We ran r2SCAN on hexagonal CaZnGe(11-20) (No. 194) (4.2 Å thin film) and found that its electron affinity is 3.17 eV.